{"compound": "CeCoSi2", "space_group": "Cmcm", "system": "Al substituting for Si (3-fold site), 1 in 16", "method": "SOGGA", "substitution energy [eV]": 1.20}
{"compound": "Hf3ZrS3Se5", "space_group": "P1", "system": "Cl-on-Se substitution (site 1 of 5), on 1 of 10 sublattice sites", "method": "PBEsol", "remark": "doubtful: it includes the strain energy of another functional's geometry", "substitution energy [eV]": -0.72}
{"compound": "Ti4Pt3NiGe4", "space_group": "R3m", "system": "Co substituting for Ni, 1 in 4", "method": "r2SCAN", "substitution energy [eV]": 0.58}
{"compound": "La4AlSn3", "space_group": "Pmm2", "system": "Cd-on-Al substitution, on 1 of 4 sublattice sites", "method": "PET-MAD-S 1.6 (machine-learned potential)", "substitution energy [eV]": 0.18}
{"compound": "CaIrPtSi2", "space_group": "Cmme", "system": "Ag-on-Ir substitution, on 1 of 6 sublattice sites", "method": "MACE-MPA-0 (machine-learned potential)", "substitution energy [eV]": 2.07}
{"compound": "Hf2Ti2SnS10", "system": "Te substituting for S (next to 1 Sn and 2 Ti) in a sheet, 1 in 30", "method": "TM", "remark": "doubtful: it includes the strain energy of another functional's geometry", "substitution energy [eV]": 0.93}
{"compound": "Y2TaPt9", "space_group": "P4/mmm", "system": "Zr-on-Y substitution, on 1 of 4 sublattice sites", "method": "SevenNet-l3i5 (machine-learned potential)", "substitution energy [eV]": -0.04}
{"compound": "ZrNbB2", "space_group": "C2", "system": "Ga-on-B substitution (9-fold site), on 1 of 14 sublattice sites", "method": "HSE06", "substitution energy [eV]": 1.97}
{"compound": "UAu2Sn", "space_group": "R-3m", "system": "Ga-on-Sn substitution, on 1 of 8 sublattice sites", "method": "r2SCAN", "remark": "doubtful: it includes the strain energy of another functional's geometry", "substitution energy [eV]": -1.72}
{"compound": "Cr6AlP", "space_group": "Pm-3", "system": "Cl-on-P substitution, on 1 of 4 sublattice sites", "method": "PBEsol", "substitution energy [eV]": 4.75}
{"compound": "nickel aluminate", "space_group": "I41/amd", "system": "Li-on-Al substitution, on 1 of 8 sublattice sites", "method": "PBEsol", "remark": "doubtful", "substitution energy [eV]": 3.57}
{"compound": "Sc2CuSi3", "space_group": "Fmmm", "system": "Lu substituting for Sc (next to 2 Cu and 10 Si), 1 in 12", "method": "PBEsol", "substitution energy [eV]": -0.07}
{"compound": "RbK2BiI6", "space_group": "R3", "system": "Ba substituting for K (site 1 of 2), 1 in 8", "method": "r2SCAN", "substitution energy [eV]": -0.51}
{"compound": "MgNiP2O7", "space_group": "C2", "system": "As substituting for O (site 1 of 4), 1 in 21", "method": "PBEsol", "substitution energy [eV]": 6.95}
{"compound": "double perovskite lanthanum zinc titanate", "system": "Sc-on-La substitution, on 1 of 8 sublattice sites", "method": "r2SCAN", "substitution energy [eV]": 1.22}
{"compound": "SrAu2Ag2", "space_group": "I4/mmm", "system": "Cu-on-Ag substitution, on 1 of 10 sublattice sites", "method": "HSE06", "substitution energy [eV]": 0.25}
{"compound": "YAl6", "space_group": "P4/nbm", "system": "Zr substituting for Y, 1 in 4", "method": "MACE-MPA-0 (machine-learned potential)", "substitution energy [eV]": 0.65}
{"compound": "MgCd5ZnTe7", "space_group": "R3m", "system": "Cl-on-Te substitution (site 5 of 7), on 1 of 21 sublattice sites", "method": "r2SCAN", "substitution energy [eV]": 0.35}
{"compound": "MAX-phase Ti2AlN", "system": "Co-on-Al substitution, on 1 of 8 sublattice sites", "method": "PBEsol", "substitution energy [eV]": 1.34}
{"compound": "FeGa5", "space_group": "I4/mcm", "system": "Mn-on-Fe substitution, on 1 of 8 sublattice sites", "method": "BEEF-vdW", "remark": "doubtful: it includes the strain energy of another functional's geometry", "substitution energy [eV]": 0.05}
{"compound": "Pt4S4SeTe3", "space_group": "Cm", "system": "Br-on-S substitution (site 1 of 3), on 1 of 12 sublattice sites", "method": "vdW-DF3-opt1", "remark": "doubtful: it includes the strain energy of another functional's geometry", "substitution energy [eV]": 0.47}
{"compound": "In3GaP4", "space_group": "R3m", "system": "Se-on-P substitution (site 4 of 8), on 1 of 24 sublattice sites", "method": "PBEsol", "substitution energy [eV]": 0.22}
{"compound": "orthorhombic lanthanum cuprate", "system": "Bi-on-Cu substitution, on 1 of 4 sublattice sites", "method": "r²SCAN+SOC", "remark": "doubtful: it includes the strain energy of another functional's geometry", "substitution energy [eV]": 2.70}
{"compound": "MgYCu2", "space_group": "Fm-3m", "system": "Sc substituting for Y, 1 in 8", "method": "HSE06", "substitution energy [eV]": 0.04}